With r²SCAN, we obtain for vacancy-assisted diffusion of substitutional cadmium on beryllium sites in bromellite (beryllium oxide) (path: the lowest for long-range travel within one plane, charge -2) (remark: a rival form or path lies close; not checked against measurements) a pressure derivative of the migration barrier, dE_m/dP of 1.0 Å³, a rate of change of the diffusion barrier with equibiaxial tensile strain in the (001) plane of 43 meV/%, a min. dE_m/dε over orientations (uniaxial stress ∥ [100], tensile ε > 0) of -20 meV/% and a max. dE_m/dε over orientations (uniaxial stress ∥ [100], tensile ε > 0) of 88 meV/%.

Calculations on the gas-phase insertion MoH2(EtCp)2 + SiH2 → MoH(EtCp)2(SiH3) with ωB97X-D3(BJ) yield a 298 K reaction entropy at 1 bar of -171.5 J/(mol K) and a ΔZPVE from reactants to products of 18.3 kJ/mol.

Calculations on mercury incorporated on the titanium sublattice (Hg_Ti) in tetragonal strontium titanate (net spin 0 μB at charge 0 and 1 μB at charge -1, in a metastable form at charge 0) with HSE06 (remark: one charge is never the lowest (negative U); depends on the cell's size; may include a distortion of the host itself; such values missed their lab check) yield a Franck–Condon relaxation energy in charge state 0 after a vertical transition from charge state -1 of 1.04 eV, a Huang–Rhys factor for lattice relaxation after the charge-state change -1 → 0, evaluated in charge state 0 of 24, an accepting-mode phonon energy ħΩ for charge state 0, along the 0/-1 configuration coordinate of 36 meV, a Franck–Condon relaxation energy in charge state -1 after a vertical transition from charge state 0 of 1.25 eV, a Huang–Rhys factor for lattice relaxation after the charge-state change 0 → -1, evaluated in charge state -1 of 28 and an accepting-mode phonon energy ħΩ for charge state -1, along the 0/-1 configuration coordinate of 38 meV.

With r²SCAN on r²SCAN+rVV10 geometries, we obtain for Br-doped γ-InSe (space group R3m), 2% Br on the Se sublattice, 3.4×10²⁰ cm⁻³ (bulk layered crystal, periodic array of neutral dopants, site beside 3 In (in its layer's upper half, along z), at the undoped r2SCAN+rVV10 lattice, site symmetry 3m, no spin-orbit coupling) (remark: not checked against measurements; another form is close in energy, and other methods may prefer it) a v_doped/v_undoped (band velocity at the Fermi surface, supercell folding corrected) of 0.95, a spectral weight of the band crossing E_F after unfolding of 88 %, a site-projected band weight on Br (Fermi surface) of 2.9 % and a wavefunction weight of the undoped band on the replaced atom at k_F of 0.7 %.

Calculations on vacancy-mediated migration of chromium in Ni₂Al₃ (P3̄m1, No. 164) (on Al's site, paired with a vacancy of Al, rich limits set by the pure elements or spontaneous vacancies, ignoring other compounds) with r²SCAN (remark: this method missed its lab check; an upper bound; diffusion in real samples may be far faster) yield a diffusion activation energy at the equilibrium vacancy concentration under Ni-rich conditions of 2.86 eV and a diffusion activation energy at the equilibrium vacancy concentration under Al-rich conditions of 3.93 eV.

Calculations on gaseous Mn(EtCp)(OH) (name: (ethylcyclopentadienyl)(hydroxo)manganese) with G0W0@ωB97X-D3(BJ)//ωB97X-D3(BJ) (remark: not checked against measurements) yield an ionisation energy of occupied level 7, counted from the highest, degenerate levels grouped of 10.4 eV, an ionisation energy of occupied level 8, counted from the highest, degenerate levels grouped of 10.8 eV, an ionisation energy of occupied level 9, counted from the highest, degenerate levels grouped of 11.1 eV, an ionisation energy of occupied level 10, counted from the highest, degenerate levels grouped of 11.8 eV, an ionisation energy of occupied level 11, counted from the highest, degenerate levels grouped of 11.9 eV and an ionisation energy of occupied level 12, counted from the highest, degenerate levels grouped of 12.2 eV.

With PBEsol, we obtain for vacancy-compensated Lu-doped Pca2₁ ZrO₂, Lu on 6.25% of cation sites and vacancies on 1.56% of O sites ((111) film at 0% biaxial strain, one quasi-random Zr30Lu2O63 cell, uniform polarization reversal through the tetragonal structure) (remark: the same calculation in r2SCAN+rVV10 missed its lab check; real films switch at far lower fields) an intrinsic coercive field from max. dE/dP along the path, forward switching of 7.9 MV/cm and an intrinsic E_c from the steepest slope of the path (backward) of 7.1 MV/cm.

With PBEsol, we obtain for dimolybdenum carbide (Pbcn, No. 60) (ζ-Fe2N-type structure, axes a < c < b, in tension along [100], other stresses relaxed) a σ_true at 15% tensile strain of 26.6 GPa, a σ_true at 16.2% tensile strain of 26.4 GPa and a σ_true at 17.5% tensile strain of 23.7 GPa.

With HSE06, we obtain for O-site F in amorphous Ga-Zn mixed oxide ([Ga]:[Zn] = 1:2) (mean over sites, Fermi level at the conduction band minimum, against ½F2 and ½O2) (remark: a learned potential made the glass; not checked against measurements; some of its traps are shallow in r2SCAN, and may ionise in a larger cell) a defect formation energy, q = -1 of 0.25 eV.

Calculations on the gas-phase metathesis of RuF₅ with SiH₃N(CH₃)₂ to form Ru(N(CH₃)₂)F₄ and SiH₃F with PBE0-D3(BJ)//ωB97X-D3(BJ) (remark: not checked against measurements) yield a Δ‡H at 298 K (quartet path, vs. separated reactants) of -158.5 kJ/mol.

With HSE06, we obtain for the (V_O + N) complex near the interface of La-doped HfO₂/SiO₂ on Si(001) (0.2 Å into the amorphous HfO2 from interface 2, the first interface of SiO2 with HfO2) (remark: one site in one model; shallow levels aren't counted) a defect charge stable across the Si bandgap of -1 e.

With DD-r²SCAN, we obtain for a calcium–nitrogen defect pair (Ca_La–N_O) in rhombohedral lanthanum aluminate (in its lowest form at each charge) (remark: rough, as the host's stress is far from linear; depends on the cell's size; not checked against measurements) a pressure derivative of the (+3/+2) level position above the valence-band maximum of -20 meV/GPa and a d[E_C − ε(+3/+2)]/dP of 12 meV/GPa.